DFT results

Within RPBE, a (0 0 1)-oriented surface of Y-Pd-Cu-Au compound YPd₄Cu₆Au₂ [Immm] (remark: on the YPd2Au2 side of (001), C next to Pd, O to Pd and Y) is found to have a RPBE activation energy for CO₂* dissociation of 1.41 eV, an Ea(CO₂(g) dissociative adsorption, RPBE) of 0.88 eV and a CO₂ dissociation TS energy (RPBE) of 0.88 eV.
Within RPBE, a (1 0 0)-oriented surface of scandium zirconium sulfide (Sc₂ZrS₄) [I4/mmm] (remark: on (100), next to Zr) is found to have a RPBE activation energy for CO₂* dissociation of 0.63 eV, an Ea(CO₂(g) dissociative adsorption, RPBE) of 0.56 eV and a CO₂ dissociation TS energy (RPBE) of 0.46 eV.